Task: estimate the HSE06 on r²SCAN geometries result for Zn-site-doped ZnO (P63mc, [Hf]/([Hf]+[Zn]) = 2.78%, N_Hf = 1.2×10²¹ cm⁻³) (periodic charge-neutral doping, pristine r2SCAN lattice constants, SOC not included) (remark: this method missed its lab check).
Answer: theoretical bandgap shift of the undoped host with the same number of added electrons and a uniform compensating background -0.243 eV, absorption-edge blueshift for the pristine host with as many added electrons and a uniform compensating background 1.733 eV, m*e,opt of the undoped host at matched carrier density with jellium compensation 0.514 m0 and unscreened free-carrier plasma energy of the undoped crystal with as many electrons and a uniform neutralising background 2.51 eV

Q: What does LAK on r²SCAN geometries give for In2O3 (Ia-3) with W on 6.25% of the In sites (1.9×10²¹ cm⁻³) (periodic array of neutral dopants, site beside 6 O, at the undoped r2SCAN lattice, site symmetry 2, no spin-orbit coupling) (remark: the same calculation in HSE06 missed its lab check; another form is close in energy, and other methods may prefer it)?
A: The theoretical bandgap shift of the undoped host with the same number of added electrons and a uniform compensating background is -0.014 eV, the absorption-edge blueshift for the pristine host with as many added electrons and a uniform compensating background is 1.671 eV, the m*e,opt of the undoped host at matched carrier density with jellium compensation is 0.462 m0 and the unscreened free-carrier plasma energy of the undoped crystal with as many electrons and a uniform neutralising background is 2.39 eV.

Q: What does LAK on r²SCAN geometries give for Zn-site-doped ZnO (P63mc, [Y]/([Y]+[Zn]) = 6.25%, N_Y = 2.6×10²¹ cm⁻³) (periodic charge-neutral doping, pristine r2SCAN lattice constants, SOC not included) (remark: the same calculation in HSE06 missed its lab check)?
A: The theoretical bandgap shift of the undoped host with the same number of added electrons and a uniform compensating background is -0.026 eV, the absorption-edge blueshift for the pristine host with as many added electrons and a uniform compensating background is 1.948 eV, the m*e,opt of the undoped host at matched carrier density with jellium compensation is 0.579 m0 and the unscreened free-carrier plasma energy of the undoped crystal with as many electrons and a uniform neutralising background is 2.51 eV.

Task: estimate the HSE06 on r²SCAN geometries result for InGaZnO4 (R3m) with Hf on 11.1% of the In sites (1.4×10²¹ cm⁻³) (crystal with Ga and Zn in separate layers, periodic array of neutral dopants, at the undoped r2SCAN lattice, site symmetry m, no spin-orbit coupling) (remark: this method missed its lab check; another form is close in energy, and other methods may prefer it).
Answer: theoretical bandgap shift of the undoped host with the same number of added electrons and a uniform compensating background -0.130 eV, absorption-edge blueshift for the pristine host with as many added electrons and a uniform compensating background 1.257 eV, m*e,opt of the undoped host at matched carrier density with jellium compensation 0.443 m0 and unscreened free-carrier plasma energy of the undoped crystal with as many electrons and a uniform neutralising background 2.06 eV

Q: What does TASK on r²SCAN geometries give for Ga-doped SiGe (F-43m, 2.2×10²⁰ cm⁻³, 0.926% of Si sites substituted) (atomically ordered alloy, neutral dopants on a regular lattice, r2SCAN cell of the dopant-free crystal, SOC off) (remark: the same calculation in HSE06 missed its lab check)?
A: The theoretical ΔEg (undoped host, same hole density, jellium background) is 0.005 eV, the m*h,opt of the undoped host at matched carrier density with jellium compensation is 0.264 m0 and the unscreened intraband plasma energy ħω_p of the undoped host cell charged with an equal number of holes in jellium is 1.06 eV.

Q: What does HSE06 on r²SCAN geometries give for SiC (polytype 3C, space group F-43m, dopant P, Si-site dopant occupancy 3.12%, concentration 1.5×10²¹ cm⁻³) (periodic charge-neutral doping, pristine r2SCAN lattice constants, SOC not included) (remark: this method missed its lab check)?
A: The theoretical bandgap shift of the undoped host with the same number of added electrons and a uniform compensating background is -0.052 eV, the m*e,opt of the undoped host at matched carrier density with jellium compensation is 0.358 m0 and the unscreened free-carrier plasma energy of the undoped crystal with as many electrons and a uniform neutralising background is 2.41 eV.

Task: estimate the LAK on r²SCAN geometries result for cubic SiC (3C, F-43m) doped with 7.6×10²⁰ cm⁻³ Te (1.56% of the Si sites) (periodic charge-neutral doping, pristine r2SCAN lattice constants, SOC not included) (remark: the same calculation in HSE06 missed its lab check).
Answer: theoretical bandgap shift of the undoped host with the same number of added electrons and a uniform compensating background -0.051 eV, m*e,opt of the undoped host at matched carrier density with jellium compensation 0.377 m0 and unscreened free-carrier plasma energy of the undoped crystal with as many electrons and a uniform neutralising background 2.35 eV

Task: estimate the LAK on r²SCAN geometries result for antimony-doped Si₃Ge (P-4m2) containing 7.5×10²⁰ cm⁻³ of substitutional Sb_Si (2.08% of that sublattice) (ordered alloy, periodic array of neutral dopants, site beside 2 Si and 2 Ge, at the undoped r2SCAN lattice, site symmetry mm2, no spin-orbit coupling) (remark: the same calculation in HSE06 missed its lab check; another form is close in energy, and other methods may prefer it).
Answer: theoretical bandgap shift of the undoped host with the same number of added electrons and a uniform compensating background 0.003 eV

Q: What does TASK on r²SCAN geometries give for 4H-SiC (space group P6₃mc) in which P replaces 2.78% of the Si atoms (1.3×10²¹ cm⁻³) (neutral dopant in a periodic supercell, quasi-cubic site with 4 C neighbors, undoped r2SCAN lattice parameters, 3m site symmetry, without SOC) (remark: the same calculation in HSE06 missed its lab check; another form is close in energy, and other methods may prefer it)?
A: The theoretical bandgap shift of the undoped host with the same number of added electrons and a uniform compensating background is -0.035 eV, the m*e,opt of the undoped host at matched carrier density with jellium compensation is 0.427 m0 and the unscreened free-carrier plasma energy of the undoped crystal with as many electrons and a uniform neutralising background is 2.08 eV.

Task: estimate the r²SCAN result for InGaZnO₄ (R3m) containing 3.1×10²¹ cm⁻³ of Hf_In defects (25% of In sites) (Ga and Zn on separate crystal planes, periodically arranged neutral dopants, cell fixed to the undoped r2SCAN one, spin-orbit interaction omitted) (remark: the same calculation in HSE06 missed its lab check).
Answer: theoretical bandgap shift of the undoped host with the same number of added electrons and a uniform compensating background -0.003 eV, absorption-edge blueshift for the pristine host with as many added electrons and a uniform compensating background 1.999 eV, m*e,opt of the undoped host at matched carrier density with jellium compensation 0.656 m0 and unscreened free-carrier plasma energy of the undoped crystal with as many electrons and a uniform neutralising background 2.54 eV

Q: What does TASK on r²SCAN geometries give for crystalline germanium (Fd-3m) doped to 1.4×10²¹ cm⁻³ with substitutional tellurium (3.12 atomic percent) (neutral dopants on a regular lattice, r2SCAN cell of the dopant-free crystal, SOC off, L valley used for the CBM) (remark: the same calculation in HSE06 missed its lab check; the band edge that is followed isn't the host's outermost in this method)?
A: The theoretical bandgap shift of the undoped host with the same number of added electrons and a uniform compensating background is -0.046 eV.

Q: What does HSE06 on r²SCAN geometries give for InGaZnO4 (R3m) with Nb on 25% of the Zn sites (3.1×10²¹ cm⁻³) (crystal with Ga and Zn in separate layers, periodic array of neutral dopants, at the undoped r2SCAN lattice, no spin-orbit coupling) (remark: this method missed its lab check)?
A: The theoretical bandgap shift of the undoped host with the same number of added electrons and a uniform compensating background is -0.244 eV, the absorption-edge blueshift for the pristine host with as many added electrons and a uniform compensating background is 1.878 eV, the m*e,opt of the undoped host at matched carrier density with jellium compensation is 0.610 m0 and the unscreened free-carrier plasma energy of the undoped crystal with as many electrons and a uniform neutralising background is 2.63 eV.

Q: What does HSE06 on r²SCAN geometries give for heavily arsenic-doped 4H-SiC (P6_3mc) with 1.56% silicon-site substitution (7.6×10²⁰ cm⁻³) (neutral dopant in a periodic supercell, quasi-cubic site with 4 C neighbors, undoped r2SCAN lattice parameters, 3m site symmetry, without SOC) (remark: this method missed its lab check; another form is close in energy, and other methods may prefer it)?
A: The theoretical bandgap shift of the undoped host with the same number of added electrons and a uniform compensating background is -0.026 eV, the m*e,opt of the undoped host at matched carrier density with jellium compensation is 0.408 m0 and the unscreened free-carrier plasma energy of the undoped crystal with as many electrons and a uniform neutralising background is 1.60 eV.

Task: estimate the LAK on r²SCAN geometries result for Ga-doped SiGe (F-43m, 3.7×10²⁰ cm⁻³, 1.56% of Si sites substituted) (atomically ordered alloy, neutral dopants on a regular lattice, r2SCAN cell of the dopant-free crystal, SOC off) (remark: the same calculation in HSE06 missed its lab check).
Answer: theoretical ΔEg (undoped host, same hole density, jellium background) 0.007 eV, m*h,opt of the undoped host at matched carrier density with jellium compensation 0.314 m0 and unscreened intraband plasma energy ħω_p of the undoped host cell charged with an equal number of holes in jellium 1.27 eV

Task: estimate the r²SCAN result for β-Ga2O3 (C2/m) with Ge on 4.17% of the Ga sites (1.6×10²¹ cm⁻³) (periodic array of neutral dopants, site beside 4 O, at the undoped r2SCAN lattice, site symmetry m, no spin-orbit coupling) (remark: the same calculation in HSE06 missed its lab check; another form is close in energy, and other methods may prefer it).
Answer: theoretical bandgap shift of the undoped host with the same number of added electrons and a uniform compensating background -0.020 eV, absorption-edge blueshift for the pristine host with as many added electrons and a uniform compensating background 1.356 eV, m*e,opt of the undoped host at matched carrier density with jellium compensation 0.483 m0 and unscreened free-carrier plasma energy of the undoped crystal with as many electrons and a uniform neutralising background 2.13 eV

Task: estimate the TASK on r²SCAN geometries result for SiGe (space group F-43m) doped with B to 1.5×10²¹ cm⁻³ (6.25% substitution of Ge) (atomically ordered alloy, neutral dopants on a regular lattice, r2SCAN cell of the dopant-free crystal, SOC off) (remark: the same calculation in HSE06 missed its lab check).
Answer: theoretical ΔEg (undoped host, same hole density, jellium background) 0.035 eV, m*h,opt of the undoped host at matched carrier density with jellium compensation 0.322 m0 and unscreened intraband plasma energy ħω_p of the undoped host cell charged with an equal number of holes in jellium 2.50 eV

Q: What does HSE06 on r²SCAN geometries give for SiC (polytype 3C, space group F-43m, dopant Te, C-site dopant occupancy 3.12%, concentration 1.5×10²¹ cm⁻³) (periodic charge-neutral doping, pristine r2SCAN lattice constants, SOC not included) (remark: this method missed its lab check)?
A: The theoretical bandgap shift of the undoped host with the same number of added electrons and a uniform compensating background is -0.103 eV, the m*e,opt of the undoped host at matched carrier density with jellium compensation is 0.393 m0 and the unscreened free-carrier plasma energy of the undoped crystal with as many electrons and a uniform neutralising background is 3.25 eV.

Q: What does r²SCAN give for ZnO (P63mc) with Sc on 2.78% of the Zn sites (1.2×10²¹ cm⁻³) (periodic array of neutral dopants, at the undoped r2SCAN lattice, no spin-orbit coupling) (remark: the same calculation in HSE06 missed its lab check)?
A: The theoretical bandgap shift of the undoped host with the same number of added electrons and a uniform compensating background is -0.025 eV, the absorption-edge blueshift for the pristine host with as many added electrons and a uniform compensating background is 1.335 eV, the m*e,opt of the undoped host at matched carrier density with jellium compensation is 0.469 m0 and the unscreened free-carrier plasma energy of the undoped crystal with as many electrons and a uniform neutralising background is 1.86 eV.

Q: What does LAK on r²SCAN geometries give for Si3Ge (P-4m2) with As on 2.08% of the Si sites (7.5×10²⁰ cm⁻³) (ordered alloy, periodic array of neutral dopants, site beside 2 Si and 2 Ge, at the undoped r2SCAN lattice, site symmetry mm2, no spin-orbit coupling) (remark: the same calculation in HSE06 missed its lab check; another form is close in energy, and other methods may prefer it)?
A: The theoretical bandgap shift of the undoped host with the same number of added electrons and a uniform compensating background is 0.003 eV.

Task: estimate the r²SCAN result for cubic SiC (3C, F-43m) doped with 4.5×10²⁰ cm⁻³ Sb (0.926% of the C sites) (periodic charge-neutral doping, pristine r2SCAN lattice constants, SOC not included) (remark: the same calculation in HSE06 missed its lab check).
Answer: theoretical bandgap shift of the undoped host with the same number of added electrons and a uniform compensating background -0.004 eV, m*e,opt of the undoped host at matched carrier density with jellium compensation 0.326 m0 and unscreened free-carrier plasma energy of the undoped crystal with as many electrons and a uniform neutralising background 1.38 eV

Q: What does HSE06 on r²SCAN geometries give for InGaZnO4 (R3m) with Ge on 25% of the In sites (3.1×10²¹ cm⁻³) (crystal with Ga and Zn in separate layers, periodic array of neutral dopants, at the undoped r2SCAN lattice, no spin-orbit coupling) (remark: this method missed its lab check)?
A: The theoretical bandgap shift of the undoped host with the same number of added electrons and a uniform compensating background is -0.244 eV, the absorption-edge blueshift for the pristine host with as many added electrons and a uniform compensating background is 1.878 eV, the m*e,opt of the undoped host at matched carrier density with jellium compensation is 0.610 m0 and the unscreened free-carrier plasma energy of the undoped crystal with as many electrons and a uniform neutralising background is 2.63 eV.

Q: What does HSE06 on r²SCAN geometries give for Ge-doped InAs (F-43m, 6.6×10²⁰ cm⁻³, 3.7% of In sites substituted) (neutral dopants in a periodic supercell, lattice constants fixed at the undoped r2SCAN+rVV10 values, without SOC) (remark: this method missed its lab check)?
A: The theoretical bandgap shift of the undoped host with the same number of added electrons and a uniform compensating background is -0.038 eV.

Q: What does LAK on r²SCAN geometries give for In2O3 (Ia-3) with Sb on 3.12% of the In sites (9.5×10²⁰ cm⁻³) (periodic array of neutral dopants, site beside 6 O, at the undoped r2SCAN lattice, site symmetry -3, no spin-orbit coupling) (remark: the same calculation in HSE06 missed its lab check; another form is close in energy, and other methods may prefer it)?
A: The theoretical bandgap shift of the undoped host with the same number of added electrons and a uniform compensating background is -0.015 eV, the absorption-edge blueshift for the pristine host with as many added electrons and a uniform compensating background is 1.671 eV, the m*e,opt of the undoped host at matched carrier density with jellium compensation is 0.462 m0 and the unscreened free-carrier plasma energy of the undoped crystal with as many electrons and a uniform neutralising background is 2.39 eV.

Task: estimate the LAK on r²SCAN geometries result for O-site-doped In₂O₃ (Ia-3) with [Cl]/([Cl] + [O]) = 2.08% (9.5×10²⁰ cm⁻³) (periodic charge-neutral doping, pristine r2SCAN lattice constants, SOC not included) (remark: the same calculation in HSE06 missed its lab check).
Answer: theoretical bandgap shift of the undoped host with the same number of added electrons and a uniform compensating background -0.006 eV, absorption-edge blueshift for the pristine host with as many added electrons and a uniform compensating background 1.180 eV, m*e,opt of the undoped host at matched carrier density with jellium compensation 0.392 m0 and unscreened free-carrier plasma energy of the undoped crystal with as many electrons and a uniform neutralising background 1.83 eV

Task: estimate the LAK on r²SCAN geometries result for InGaZnO₄ (R3m) containing 3.1×10²¹ cm⁻³ of Sn_In defects (25% of In sites) (Ga and Zn on separate crystal planes, periodically arranged neutral dopants, cell fixed to the undoped r2SCAN one, spin-orbit interaction omitted) (remark: the same calculation in HSE06 missed its lab check).
Answer: theoretical bandgap shift of the undoped host with the same number of added electrons and a uniform compensating background 0.034 eV, absorption-edge blueshift for the pristine host with as many added electrons and a uniform compensating background 2.003 eV, m*e,opt of the undoped host at matched carrier density with jellium compensation 0.644 m0 and unscreened free-carrier plasma energy of the undoped crystal with as many electrons and a uniform neutralising background 2.56 eV

Q: What does LAK on r²SCAN geometries give for Zn-site-doped ZnO (P63mc, [Si]/([Si]+[Zn]) = 2.78%, N_Si = 1.2×10²¹ cm⁻³) (periodic charge-neutral doping, pristine r2SCAN lattice constants, SOC not included) (remark: the same calculation in HSE06 missed its lab check)?
A: The theoretical bandgap shift of the undoped host with the same number of added electrons and a uniform compensating background is -0.022 eV, the absorption-edge blueshift for the pristine host with as many added electrons and a uniform compensating background is 1.842 eV, the m*e,opt of the undoped host at matched carrier density with jellium compensation is 0.561 m0 and the unscreened free-carrier plasma energy of the undoped crystal with as many electrons and a uniform neutralising background is 2.41 eV.

Q: What does TASK on r²SCAN geometries give for Ga-doped Ge (Fd-3m, 2.0×10²⁰ cm⁻³, 0.463 at.% substitutional Ga) (neutral dopants on a regular lattice, r2SCAN cell of the dopant-free crystal, SOC off, L valley used for the CBM) (remark: the same calculation in HSE06 missed its lab check; the band edge that is followed isn't the host's outermost in this method)?
A: The theoretical ΔEg (undoped host, same hole density, jellium background) is 0.002 eV.

Task: estimate the TASK on r²SCAN+rVV10 geometries result for 2H-MoSe₂ (space group P63/mmc) with V replacing 3.12% of the Mo atoms (5.0×10²⁰ cm⁻³) (ordered uncharged dopants in a bulk layered crystal, r2SCAN+rVV10-optimized lattice of the undoped material, spin-orbit effects ignored) (remark: the same calculation in HSE06 missed its lab check).
Answer: theoretical ΔEg (undoped host, same hole density, jellium background) 0.005 eV

Q: What does LAK on r²SCAN geometries give for boron-doped Si₃Ge (P-4m2) containing 7.5×10²⁰ cm⁻³ of substitutional B_Ge (6.25% of that sublattice) (atomically ordered alloy, neutral dopants on a regular lattice, r2SCAN cell of the dopant-free crystal, SOC off) (remark: the same calculation in HSE06 missed its lab check)?
A: The theoretical ΔEg (undoped host, same hole density, jellium background) is 0.015 eV, the m*h,opt of the undoped host at matched carrier density with jellium compensation is 0.360 m0 and the unscreened intraband plasma energy ħω_p of the undoped host cell charged with an equal number of holes in jellium is 1.70 eV.

Q: What does r²SCAN give for InP (F-43m) with Mg on 3.12% of the In sites (6.1×10²⁰ cm⁻³) (periodic array of neutral dopants, at the undoped r2SCAN+rVV10 lattice, no spin-orbit coupling) (remark: the same calculation in HSE06 missed its lab check)?
A: The theoretical ΔEg (undoped host, same hole density, jellium background) is 0.012 eV, the absorption-edge blueshift for the pristine host with as many holes and a uniform compensating background is 0.336 eV, the m*h,opt of the undoped host at matched carrier density with jellium compensation is 0.515 m0 and the unscreened intraband plasma energy ħω_p of the undoped host cell charged with an equal number of holes in jellium is 1.28 eV.

Q: What does r²SCAN on r²SCAN+rVV10 geometries give for 2H-MoS₂ (space group P63/mmc) with Ta replacing 2% of the Mo atoms (3.7×10²⁰ cm⁻³) (ordered uncharged dopants in a bulk layered crystal, r2SCAN+rVV10-optimized lattice of the undoped material, spin-orbit effects ignored) (remark: the same calculation in HSE06 missed its lab check)?
A: The theoretical ΔEg (undoped host, same hole density, jellium background) is 0.004 eV, the m*h,opt of the undoped host at matched carrier density with jellium compensation is 0.787 m0 and the unscreened intraband plasma energy ħω_p of the undoped host cell charged with an equal number of holes in jellium is 0.804 eV.

Task: estimate the r²SCAN on r²SCAN+rVV10 geometries result for 2H-WSe₂ (space group P63/mmc) with Ta replacing 4.17% of the W atoms (6.7×10²⁰ cm⁻³) (ordered uncharged dopants in a bulk layered crystal, r2SCAN+rVV10-optimized lattice of the undoped material, spin-orbit effects ignored) (remark: the same calculation in HSE06 missed its lab check).
Answer: theoretical ΔEg (undoped host, same hole density, jellium background) 0.008 eV